{"formula": "AuIn2PtSr", "sg": "P4/nmm", "xc": "DFT-r2SCAN", "zz component of the Sr electric-field-gradient tensor in its principal axis system [×10²¹ V/m²]": 1.49, "η of the EFG at Sr": 0.00, "absolute value of the nuclear quadrupole coupling constant of strontium [MHz]": 11.0, "highest-frequency Sr NQR line [MHz]": 1.84}
{"formula": "Ba2InSe5Tb", "sg": "Cmc21", "xc": "r²SCAN+rVV10", "zz component of the In electric-field-gradient tensor in its principal axis system [×10²¹ V/m²]": 10.0, "η of the EFG at In": 0.84, "absolute value of the nuclear quadrupole coupling constant of indium [MHz]": 187, "highest-frequency In NQR line [MHz]": 29.3}
{"formula": "CrFe4Pt", "sg": "F-43m", "xc": "DFT-r2SCAN", "zz component of the Cr electric-field-gradient tensor in its principal axis system [×10²¹ V/m²]": 0.00, "zz component of the Fe electric-field-gradient tensor in its principal axis system [×10²¹ V/m²]": -9.62, "η of the EFG at Fe": 0.00, "zz component of the Pt electric-field-gradient tensor in its principal axis system [×10²¹ V/m²]": 0.00}
{"formula": "AgAl2Ga", "sg": "P4/mmm", "xc": "DFT-r2SCAN", "zz component of the Ag electric-field-gradient tensor in its principal axis system [×10²¹ V/m²]": -1.09, "η of the EFG at Ag": 0.00, "zz component of the Ga electric-field-gradient tensor in its principal axis system [×10²¹ V/m²]": -1.51, "η of the EFG at Ga": 0.00, "absolute value of the nuclear quadrupole coupling constant of gallium [MHz]": 6.23, "highest-frequency Ga NQR line [MHz]": 3.12}
{"formula": "BaGa4Rh", "sg": "Pmma", "xc": "DFT-r2SCAN", "zz component of the Ba electric-field-gradient tensor in its principal axis system [×10²¹ V/m²]": -6.40, "η of the EFG at Ba": 0.50, "absolute value of the nuclear quadrupole coupling constant of barium [MHz]": 36.5, "highest-frequency Ba NQR line [MHz]": 19.0, "zz component of the Rh electric-field-gradient tensor in its principal axis system [×10²¹ V/m²]": 1.55, "η of the EFG at Rh": 0.60}
{"formula": "GaSiTe3", "sg": "P-31m", "xc": "r²SCAN+rVV10", "zz component of the Te electric-field-gradient tensor in its principal axis system [×10²¹ V/m²]": 30.6, "η of the EFG at Te": 0.25}
{"formula": "Ba2GaSe5Ti", "sg": "Cmc21", "xc": "r²SCAN+rVV10", "zz component of the Ga electric-field-gradient tensor in its principal axis system [×10²¹ V/m²]": -4.11, "η of the EFG at Ga": 0.52, "absolute value of the nuclear quadrupole coupling constant of gallium [MHz]": 17.0, "highest-frequency Ga NQR line [MHz]": 8.87, "zz component of the Ti electric-field-gradient tensor in its principal axis system [×10²¹ V/m²]": 5.92, "η of the EFG at Ti": 0.18}
{"formula": "Mg4NiPt3", "sg": "I4/mmm", "xc": "DFT-r2SCAN", "zz component of the Mg electric-field-gradient tensor in its principal axis system [×10²¹ V/m²]": -0.29, "η of the EFG at Mg": 0.55, "absolute value of the nuclear quadrupole coupling constant of magnesium [MHz]": 1.38, "highest-frequency Mg NQR line [MHz]": 0.393, "zz component of the Ni electric-field-gradient tensor in its principal axis system [×10²¹ V/m²]": 0.58, "η of the EFG at Ni": 0.00}
{"formula": "MgRh3Sc4", "sg": "P4/mmm", "xc": "DFT-r2SCAN", "zz component of the Sc electric-field-gradient tensor in its principal axis system [×10²¹ V/m²]": 1.01, "η of the EFG at Sc": 0.64, "absolute value of the nuclear quadrupole coupling constant of scandium [MHz]": 5.39, "highest-frequency Sc NQR line [MHz]": 1.10, "zz component of the Mg electric-field-gradient tensor in its principal axis system [×10²¹ V/m²]": 0.16, "η of the EFG at Mg": 0.00}
{"formula": "C18H15NO5", "sg": "Cc", "xc": "r²SCAN+rVV10", "zz component of the N electric-field-gradient tensor in its principal axis system [×10²¹ V/m²]": -9.89, "η of the EFG at N": 0.26, "absolute value of the nuclear quadrupole coupling constant of nitrogen [MHz]": 4.89, "highest-frequency N NQR line [MHz]": 3.98}
{"formula": "C5H6O2S3Se", "sg": "P21/c", "xc": "r²SCAN+rVV10", "zz component of the Se electric-field-gradient tensor in its principal axis system [×10²¹ V/m²]": 45.4, "η of the EFG at Se": 0.99}
{"formula": "Ag2Au2Pd", "sg": "P-1", "xc": "DFT-r2SCAN", "zz component of the Pd electric-field-gradient tensor in its principal axis system [×10²¹ V/m²]": 1.55, "η of the EFG at Pd": 0.50, "absolute value of the nuclear quadrupole coupling constant of palladium [MHz]": 24.8, "highest-frequency Pd NQR line [MHz]": 7.12}
{"formula": "F8Mn2Zr", "sg": "C2/m", "xc": "r²SCAN+U", "zz component of the Mn electric-field-gradient tensor in its principal axis system [×10²¹ V/m²]": -3.01, "η of the EFG at Mn": 0.94, "absolute value of the nuclear quadrupole coupling constant of manganese [MHz]": 24.0, "highest-frequency Mn NQR line [MHz]": 6.42, "zz component of the Zr electric-field-gradient tensor in its principal axis system [×10²¹ V/m²]": 7.14, "η of the EFG at Zr": 0.26}
{"formula": "As2BaCu2", "sg": "I4/mmm", "xc": "DFT-r2SCAN", "zz component of the Ba electric-field-gradient tensor in its principal axis system [×10²¹ V/m²]": -0.24, "η of the EFG at Ba": 0.00, "absolute value of the nuclear quadrupole coupling constant of barium [MHz]": 1.35, "highest-frequency Ba NQR line [MHz]": 0.677, "zz component of the Cu electric-field-gradient tensor in its principal axis system [×10²¹ V/m²]": 0.64, "η of the EFG at Cu": 0.00}
{"formula": "Pb2CdO2IBr", "sg": "Cm", "xc": "r²SCAN+rVV10", "zz component of the Cd electric-field-gradient tensor in its principal axis system [×10²¹ V/m²]": -19.7, "η of the EFG at Cd": 0.15, "zz component of the I electric-field-gradient tensor in its principal axis system [×10²¹ V/m²]": 11.9, "η of the EFG at I": 0.50, "absolute value of the nuclear quadrupole coupling constant of iodine [MHz]": 198, "highest-frequency I NQR line [MHz]": 56.9}
{"formula": "FeHfS3Tl", "sg": "Cmcm", "xc": "DFT-r2SCAN", "zz component of the Tl electric-field-gradient tensor in its principal axis system [×10²¹ V/m²]": -4.84, "η of the EFG at Tl": 0.05, "zz component of the Fe electric-field-gradient tensor in its principal axis system [×10²¹ V/m²]": 3.05, "η of the EFG at Fe": 0.43, "zz component of the Hf electric-field-gradient tensor in its principal axis system [×10²¹ V/m²]": 5.22, "η of the EFG at Hf": 0.79}